C on O's site in HfSiO4 (I41/amd) was studied in hybrid DFT (HSE06), where its zero-phonon line energy E_ZPL for capture of an electron by the defect with charge 0 equals 3.63 eV, its lattice relaxation energy for electron capture by the 0 charge state equals 1.23 eV, its mean energy of the phonons coupled to electron capture by a center of charge 0 equals 71 meV, its lower bound to the Huang-Rhys S factor for electron capture at a centre in charge state 0 equals 17.4, its classical nonradiative multiphonon (NMP) barrier for electron capture in charge state 0 equals 1.17 eV and its emission maximum assuming radiative electron capture by a center of charge 0 equals 2.40 eV.
Within r2SCAN-D4//PBE0-D3(BJ), gaseous [MoEt5]2 (remark: a ground state's spin is unsure) is found to have a spin-state splitting E_BS-singlet − E_triplet of -0.2 kJ mol⁻¹.
Within ωB97M-V/C-PCM//B3LYP-D4, Si-O scission by HF with HCl (aqueous, SiO2 modeled as the cluster Si(OSiH3)(OH)2-OSiH3) (3 further explicit waters, etchant at 1 mol/L, its parts already together, associative path) (remark: this method missed its lab check; the change with temperature is unreliable) is found to have a log10 k (Eyring, per bond, k in s⁻¹, 80 °C, 1 M preassociated etchant) of 1.9.
Within scalar-relativistic r2SCAN, a pair of neutral Mg and Mn atoms in vacuum (lowest electronic state found, the interaction energy over the bare nuclei's repulsion) (remark: not checked against measurements) is found to have a screening function at an interatomic distance of 1 Å of 0.0142, a screening function at an interatomic distance of 1.1 Å of 0.0101, a screening function at an interatomic distance of 1.2 Å of 0.00724, a screening function at an interatomic distance of 1.3 Å of 0.00528, a screening function at an interatomic distance of 1.4 Å of 0.00393 and a screening function at an interatomic distance of 1.5 Å of 0.00300.